{"compound": "AgCuAlIn3", "space_group": "I2_12_12_1, orthorhombic", "method": "rev-vdW-DF2", "density of states N(E) averaged over approximately EF ± 0.4 eV [states/eV per atom]": 0.339}
{"compound": "SrPtSiGe2", "space_group": "Fmm2, orthorhombic", "method": "PBEsol", "density of states N(E) averaged over approximately EF ± 0.4 eV [states/eV per atom]": 0.320, "max. Γ phonon freq. (computed cell) [cm-1]": 346.3, "enthalpy of mixing ΔH_mix from the I4mm end members SrPtGe3 and SrPtSi3 [meV per atom]": 8.653}
{"compound": "TaNbWC3", "space_group": "Fmm2, orthorhombic", "method": "r²SCAN+rVV10", "density of states N(E) averaged over approximately EF ± 0.4 eV [states/eV per atom]": 0.375}
{"compound": "Ba5Ga", "space_group": "P4/mmm, tetragonal", "method": "r2SCAN", "density of states N(E) averaged over approximately EF ± 0.4 eV [states/eV per atom]": 1.333}
{"compound": "SrPdSb", "space_group": "Cmcm, orthorhombic", "method": "r2SCAN", "remark": "doubtful", "density of states N(E) averaged over approximately EF ± 0.4 eV [states/eV per atom]": 0.621}
{"compound": "Mo2Ru", "space_group": "Fd-3m, cubic", "method": "HSE06", "density of states N(E) averaged over approximately EF ± 0.4 eV [states/eV per atom]": 0.546, "max. Γ phonon freq. (computed cell) [cm-1]": 378.4}
{"compound": "Ni3Ga2Al", "space_group": "P4/mmm, tetragonal", "method": "PBEsol", "density of states N(E) averaged over approximately EF ± 0.4 eV [states/eV per atom]": 0.464}
{"compound": "HfTiNiW3", "space_group": "R3m, rhombohedral", "method": "WC", "density of states N(E) averaged over approximately EF ± 0.4 eV [states/eV per atom]": 1.073}
{"compound": "CoCN2", "space_group": "P6_3/mmc, hexagonal", "method": "r2SCAN", "remark": "doubtful: a missing or small moment may come from starting with too little spin, or none", "density of states N(E) averaged over approximately EF ± 0.4 eV [states/eV per atom]": 0.355}
{"compound": "Ca2VNi2", "space_group": "C2/m, monoclinic", "method": "PBEsol", "density of states N(E) averaged over approximately EF ± 0.4 eV [states/eV per atom]": 0.921, "Hill shear modulus [GPa]": 29.47, "Hill Young's modulus EH [GPa]": 77.18, "max. Γ phonon freq. (computed cell) [cm-1]": 248.2, "largest on-site spin moment [μ_B]": 1.576, "VRH Poisson's ratio": 0.309}
{"compound": "La2NiPtZn", "space_group": "Cm", "method": "AM05", "density of states N(E) averaged over approximately EF ± 0.4 eV [states/eV per atom]": 0.752}
{"compound": "MgCd5Pt4Au2", "space_group": "I4/mmm, tetragonal", "method": "rev-vdW-DF2", "density of states N(E) averaged over approximately EF ± 0.4 eV [states/eV per atom]": 0.279}
{"compound": "CrWCl5F", "space_group": "P1, triclinic", "method": "PBEsol", "remark": "not the ground state", "density of states N(E) averaged over approximately EF ± 0.4 eV [states/eV per atom]": 0.653, "spin polarisation in the vicinity of the Fermi level [%]": -23.79, "largest on-site spin moment [μ_B]": 2.716, "enthalpy of mixing ΔH_mix from the R-3 end members CrWF6 and CrWCl6 [meV per atom]": 33.26}
{"compound": "Zr5TaC2N4", "space_group": "P-6m2, hexagonal", "method": "r²SCAN+SOC", "density of states N(E) averaged over approximately EF ± 0.4 eV [states/eV per atom]": 0.239}
{"compound": "Pd3CoAg2", "space_group": "P4/mmm, tetragonal", "method": "LDA", "density of states N(E) averaged over approximately EF ± 0.4 eV [states/eV per atom]": 0.824, "spin polarisation in the vicinity of the Fermi level [%]": -51.95, "largest on-site spin moment [μ_B]": 1.964}
{"compound": "AgGeSiAs3", "space_group": "P1, triclinic", "method": "PBEsol", "density of states N(E) averaged over approximately EF ± 0.4 eV [states/eV per atom]": 0.182, "max. Γ phonon freq. (computed cell) [cm-1]": 382.8}
{"compound": "NbWO4", "space_group": "Pm, monoclinic", "method": "r2SCAN", "density of states N(E) averaged over approximately EF ± 0.4 eV [states/eV per atom]": 0.399}
{"compound": "Sc3SiSe2", "space_group": "Immm, orthorhombic", "method": "r²SCAN+SOC", "density of states N(E) averaged over approximately EF ± 0.4 eV [states/eV per atom]": 0.348}
{"compound": "Zr2TaSe4Te2", "space_group": "C2/m", "method": "PBEsol", "density of states N(E) averaged over approximately EF ± 0.4 eV [states/eV per atom]": 0.419, "max. Γ phonon freq. (computed cell) [cm-1]": 247.7}
{"compound": "Rb3WS4", "space_group": "I-43m, cubic", "method": "LDA", "density of states N(E) averaged over approximately EF ± 0.4 eV [states/eV per atom]": 0.510}
{"compound": "Zr3Sc3Ru2Pd4", "space_group": "I4/mmm", "method": "rVV10", "density of states N(E) averaged over approximately EF ± 0.4 eV [states/eV per atom]": 0.734}
{"compound": "Mg2NiAl3", "space_group": "P6_3/mmc, hexagonal", "method": "HSE06", "density of states N(E) averaged over approximately EF ± 0.4 eV [states/eV per atom]": 0.264}
{"compound": "SnPb5Si4Ge2", "space_group": "Cm, monoclinic", "method": "PBEsol", "density of states N(E) averaged over approximately EF ± 0.4 eV [states/eV per atom]": 0.116, "max. Γ phonon freq. (computed cell) [cm-1]": 358.1, "enthalpy of mixing ΔH_mix from the Imm2 end members Sn3Si2Ge and Pb3Si2Ge [meV per atom]": 10.91}
{"compound": "Hf2SnPtSe8", "space_group": "P2/m", "system": "+2.4% uniaxial strain along [100], other dimensions held", "method": "r²SCAN+rVV10", "density of states N(E) averaged over approximately EF ± 0.4 eV [states/eV per atom]": 0.220, "strain energy [meV per atom]": 4.059, "stress along the uniaxial loading direction (positive for tension) [GPa]": 2.214}